rev-vdW-DF2 gives H2 adsorbed on Al-terminated NiAl(100) a H–H bond length in the adsorbate of 0.75 Å.
r2SCAN meta-GGA predicts that an Bi atom occupying an Ta site in amorphous Ta₅₀N₃₂O₁₈ (average over sites) (remark: not checked against measurements; a learned potential made the glass; some hops differ from the host atom's; only 2 sites gave a value; sites were chosen for an easy hop of the host's atom) has an E_bind to an adjacent Ta vacancy (> 0 for attraction) of 0.21 eV.
a mean-field microkinetic model on r²SCAN+rVV10//rev-vdW-DF2 (worse than guessing on published processes) gives thermal ALD, Ni(CH2CHCH2)Cp/O₂/NH₃, Ni on Ni(111) (doses: 10 Pa for 2 s then 100 Pa for 10 s then 100 Pa for 10 s, with 5 s purges) (remark: this model missed its lab check; the model has no sink for the precursor's carbon, so any that stays limits growth; no sign that the precursor is stable; saturation is unsure, as dense layers rebuild the surface) a maximum deposition temperature within the ALD window, scanned from 50 to 400 °C of 400 °C.
RPBE//r²SCAN+rVV10 gives the reaction Zr(NMe2)4 → Zr(NMe2)3* + NMe2* (dissociative adsorption) on bare monoclinic ZrO2(-111) (1.33 nm² cell) (remark: not checked against measurements) a binding energy of the reactant to the surface (negative if bound) of 0.01 eV and a reaction energy from separated reactants to product at the most stable site found of -0.45 eV.
BEEF-vdW on rev-vdW-DF2 geometries gives an ordered monolayer of the amine C10H6F17N (R-NH2 → RNH2*, R = 1H,1H,2H,2H-perfluorodecyl) on bare Rh(111) (2.68 molecules per nm², 1 per cell) (remark: not checked against measurements) an average reaction energy per adsorbate (uncoated surface and gas as reference, negative = favourable) of -1.66 eV and a work function of the bare surface of 5.36 eV.
RPBE//rev-vdW-DF2 gives the reaction ZrCpCl3* → Zr(cyclo[CCHCHCHCH])Cl3* + H* on Si-terminated ZrSi2(021) (axes c < a < b) (remark: this method puts whole depositions too far uphill) a ΔE_rxn (species adsorbed separately) of -0.17 eV.
ωB97M-V//ωB97X-D3(BJ) predicts that an intermediate in the gas-phase formation of CoCl(CO)₃ and BCl₂CH₂CHCH₂ from Co(CH₂CHCH₂)(CO)₃ and BCl₃ via ligand exchange (singlet state, old and new bonds both present) (remark: not checked against measurements) has a relative enthalpy at 298 K (vs. separated reactants) of -29.4 kJ mol⁻¹.
r2SCAN meta-GGA predicts that an O atom (bonded to 1 In and 2 Ga; to 2 In and 2 Ga without the defect; 2.68 Å from the defect) at an O vacancy holding one H (charge +1; as H on metal; the missing O was bonded to 2 In and 2 Ga; nearest metals Ga at 1.8 Å, In at 2.2 Å, Ga at 2.3 Å, In at 2.4 Å and Ga at 3.4 Å) in a-In-Ga-O (cation ratio In:Ga = 2:1) (remark: not checked against measurements; a learned potential made the glass; the structure isn't a minimum in HSE06; without the cell's charged background, about 0.2 eV higher per unit of positive charge; with the core hole its sign may differ) has an O 1s XPS binding energy shift (initial-state approximation) referenced to the mean of all O sites in the defect-free film of 0.19 eV and an initial-state O 1s core-level binding energy shift relative to the same atom in the defect-free structure of 0.17 eV.